* tetragonal La$_4$Ga$_2$C (No. 139): r2SCAN Drude plasma frequency 0.82 eV, v$_F$,rms 2.67 ×10⁵ m/s, λ × ρ$_0$ 225 ×10⁻¹⁶ Ω m², ħω_p,min 0.60 eV, highest plasma frequency ω$_p$ in any direction 1.13 eV, product of resistivity and electron mean free path along the most favourable axis 131 ×10⁻¹⁶ Ω m²
* tetragonal Pt$_9$CuGa$_2$ (No. 123): r2SCAN N(E$_F$) 0.91 per eV per atom
* orthorhombic TiWB$_4$ (No. 71): r2SCAN (remark: metallic, and in good metals electrons carry most of the heat) bulk modulus divided by modulus of rigidity 1.35, longitudinal wave velocity 8.27 km s⁻¹, shear sound velocity 5.05 km s⁻¹, mean sound velocity v$_m$ 5.57 km s⁻¹, Debye temperature (Θ$_D$) 811 K, minimal lattice thermal conductivity (k$_{min}$) 2.4 W m⁻¹ K⁻¹
* tetragonal KNaOsO$_4$ (No. 82): HSE06 calculated bandgap energy 2.56 eV
* CrGe (Amm2): r2SCAN worst-axis ρ$_{0λ}$ 59.9 ×10⁻¹⁶ Ω m²
* cubic TiMnNiGa (No. 216): r2SCAN average QTAIM charge of Ti 1.24 e, average QTAIM charge of Mn -0.08 e, average QTAIM charge of Ni -0.80 e, average QTAIM charge of Ga -0.36 e
* cubic Li$_9$NS$_3$ (No. 221): r²SCAN shifted to the HSE06 gap direct optical absorption onset E$_{onset}$ at 10 μm⁻¹ 5.03 eV, α$_{direct}$ at λ = 589 nm 0.00 per μm, theoretical maximum power conversion efficiency of a 0.5 μm thick solar cell from direct absorption 0.7 %
* monoclinic La$_6$Sb$_3$As$_2$P (No. 12): r²SCAN+rVV10 N(E$_F$) 0.066 per eV per atom
* monoclinic Tl$_3$PuF$_7$ (No. 8): HSE06 calculated bandgap energy 3.13 eV
* Sr2NiGe3 (Pmm2): r2SCAN imaginary part of the interband dielectric function at 3 eV 10, imaginary part of the interband dielectric function at 5 eV 7.1
* W3MoTe2Se2S4 (P3m1): r²SCAN+rVV10 G 37.6 GPa, Young modulus 91.7 GPa, ν 0.22, mass density 8.06 g/cm^3, bulk modulus 41.0 GPa, universal anisotropy index A^U 4.1
* RbLaP4O12 (P21): r2SCAN average QTAIM charge of Rb 0.90 e, average QTAIM charge of La 2.39 e, average QTAIM charge of P 3.88 e, average QTAIM charge of O -1.57 e
* monoclinic Eu$_5$Cr$_2$O$_{12}$ (No. 12): r2SCAN Drude plasma frequency 0.53 eV, v$_F$,rms 0.74 ×10⁵ m/s, λ × ρ$_0$ 145 ×10⁻¹⁶ Ω m², ħω_p,min 0.19 eV, highest plasma frequency ω$_p$ in any direction 0.64 eV, product of resistivity and electron mean free path along the most favourable axis 99.6 ×10⁻¹⁶ Ω m²
* triclinic Mg$_4$SnN$_4$ (No. 2): r2SCAN B$_0$ 119 GPa
* orthorhombic CaAg$_5$Zn$_7$ (No. 44): r2SCAN C$_{abs}$/V of a small sphere in water (400–700 nm) 18 μm²/μm³, C$_{abs}$/V of a small sphere in water (700–1350 nm) 1.5 μm²/μm³
* triclinic Pd$_4$Cu$_2$Ga (No. 1): r2SCAN volume per atom 13.9 Å³ per atom
* Ho$_2$Be$_2$GeO$_7$ melilite: r²SCAN shifted to the HSE06 gap (remark: 4f levels left out) direct optical absorption onset E$_{onset}$ at 1 μm⁻¹ 6.35 eV, calculated excess of the optical onset over the energy gap 0.01 eV, direct optical absorption onset E$_{onset}$ at 10 μm⁻¹ 7.16 eV, α$_{direct}$ at λ = 589 nm 0.00 per μm, theoretical maximum power conversion efficiency of a 0.5 μm thick solar cell from direct absorption 0.0 %
* tetragonal FePd$_2$Cu (No. 139): r2SCAN volume per atom 13.5 Å³ per atom
* rhombohedral Cu$_4$BiP$_{10}$ (No. 160): r2SCAN imaginary part of the interband dielectric function at 3 eV 16, imaginary part of the interband dielectric function at 5 eV 11
* monoclinic AuScAs$_2$O$_7$ (No. 5): r2SCAN m* of holes at 5° from the normal to (001) 2.1 m_e, m$_h$* (5° from a) 11 m_e, effective mass of holes in the b direction 16 m_e
* MgTiRuRh (F-43m): r2SCAN unscreened Drude plasma energy 5.58 eV, lowest plasmon energy ħω_pl 15.39 eV, opaque-surface solar absorptance α$_{sol}$ 43 %, visible light transmittance of a 10 nm film 20 %, interband ε$_2$ averaged over 800–2500 nm 25
* C5H9N2NaO6 (P-1): r²SCAN+rVV10 effective mass of holes in the b direction 2.6 m_e, m* of holes at 10° from the normal to (001) 42 m_e
* trigonal NaLiUBr$_6$ (No. 163): r²SCAN+U energy above the convex hull 4 meV/atom, mass density 4.40 g/cm^3
* trigonal Ni$_2$RuRh$_2$ (No. 164): r2SCAN Ni 3d PDOS per atom integrated over occupied states 8.8, centre of gravity of the occupied Ni 3d states with respect to the Fermi energy -2.13 eV, Ru 4d PDOS per atom integrated over occupied states 7.1, centre of gravity of the occupied Ru 4d states with respect to the Fermi energy -3.31 eV, Rh 4d PDOS per atom integrated over occupied states 8.2, centre of gravity of the occupied Rh 4d states with respect to the Fermi energy -3.27 eV
* tetragonal SrCaSn (No. 129): r2SCAN electron effective mass in the ab plane 0.50 m_e, electron effective mass along c 0.25 m_e
* orthorhombic ScPd$_2$Sn$_2$ (No. 59): r2SCAN Sc-site V$_{zz}$ -2.18 ×10²¹ V/m², η$_Q$(Sc) 0.41, Sc quadrupolar coupling constant C$_Q$ (absolute value) 11.6 MHz, highest-frequency Sc NQR line 2.44 MHz
* ScCu2Zn2Ga2 (C2/m): r2SCAN (remark: metallic, and in good metals electrons carry most of the heat) bulk modulus divided by modulus of rigidity 3.11, longitudinal wave velocity 4.44 km s⁻¹, shear sound velocity 2.11 km s⁻¹, mean sound velocity v$_m$ 2.37 km s⁻¹, Debye temperature (Θ$_D$) 285 K, minimal lattice thermal conductivity (k$_{min}$) 0.79 W m⁻¹ K⁻¹
* monoclinic RbRaVS$_4$ (No. 11): r²SCAN+rVV10 effective mass of holes in the b direction 0.74 m_e, m$_h$* (2° from a) 2.8 m_e
* Li6Ce4F19 (I23): r²SCAN+U volume per atom 11.1 Å³ per atom
* RbHgNpTe3 (Cmcm): r²SCAN+rVV10 Rb-site V$_{zz}$ 0.39 ×10²¹ V/m², η$_Q$(Rb) 0.78, Rb quadrupolar coupling constant C$_Q$ (absolute value) 1.26 MHz, highest-frequency Rb NQR line 0.693 MHz
* orthorhombic SrIrIn$_3$Ga (No. 51): r2SCAN Sr-site V$_{zz}$ 3.88 ×10²¹ V/m², η$_Q$(Sr) 0.94, Sr quadrupolar coupling constant C$_Q$ (absolute value) 28.6 MHz, highest-frequency Sr NQR line 4.41 MHz, Ga-site V$_{zz}$ -20.4 ×10²¹ V/m², η$_Q$(Ga) 0.09
* Zr4As3 (I-43d): r2SCAN average QTAIM charge of Zr 1.31 e, average QTAIM charge of As -1.75 e